Calculated properties

Task: estimate the r²SCAN+rVV10 result for AlGaTe5 (space group Cmc21).
Answer: ρ 5.335 g/cm3, mean distance to the closest neighbouring atom 2.669 angstrom, a-axis lattice constant 4.172 angstrom, unit-cell edge length b 16.07 angstrom, c 13.64 angstrom and mean bond length at the Ga site for 4-fold coordination 2.660 angstrom

Task: estimate the PBEsol result for Li substituting for Zn in Ag5ZnSb (space group P4/mmm) (1 in 4).
Answer: ΔE_sub -0.38 eV

Q: What does HSE06 give for the (001) surface of PbSr2 (space group Pnma) (15.1-Å-thick slab) (remark: doubtful: the gap is so narrow that the bands may be crossed or inverted)?
A: The computed energy gap is 0.12 eV.

Q: What does HISS give for the (110) surface of MoTi2Sb (space group P4/mmm) (9.6-Å-thick slab)?
A: The E_vac − E_F is 4.29 eV.

Task: estimate the r²SCAN result for Ni3PtFe3Mn (space group Imm2).
Answer: electronic density of states near the Fermi level (within about 0.4 eV) 0.654 states/eV per atom, spin polarization near E_F -55.15 % and maximum atom-resolved spin moment 3.483 μB

Task: estimate the r²SCAN result for Ba3Sr3Ge2O2 (space group R-3m).
Answer: isotropic shear modulus μ (Hill approximation) 33.78 GPa, Young's modulus E in the Hill approximation 81.48 GPa, stiffness matrix element C11 90.55 GPa, stiffness matrix element C12 22.81 GPa, stiffness matrix element C13 25.01 GPa and stiffness matrix element C33 88.96 GPa

Q: What does HSE06 give for neutral antisite tantalum on the ruthenium sublattice in RuTa3 (space group Fm-3m) (calculated in a cell of 32 atoms)?
A: The electronic density of states near the Fermi level (within about 0.4 eV) is 0.557 states/eV per atom.

Task: estimate the r²SCAN result for a neutral Pd-on-Al antisite in Pt2PdAl (space group P4/mbm) (32-atom cell).
Answer: average displacement of first-nearest-neighbor atoms away from the defect site 0.077 angstrom and maximum change in position of a host atom 0.110 angstrom

Q: What does HSE06 give for the (10-10) surface of Co2Fe7 (space group P-3m1) (10.3-Å-thick slab) (remark: doubtful: it includes the strain energy of another functional's geometry)?
A: The γ_surf is 2.41 J m-2.

Q: What does PBEsol give for the (010) surface of Ni5Ir (space group Cm) (6.4-Å-thick slab)?
A: The E_vac − E_F is 4.75 eV.

Q: What does r²SCAN+rVV10 give for Cu substituting for Si in akimotoite (MgSiO3) (space group R-3) (1 in 8)?
A: The ΔE_sub is 8.39 eV.

Q: What does r²SCAN+rVV10 give for Pb2Bi2AsPO10 (space group P1)?
A: The heat of formation is -1.72 eV per atom.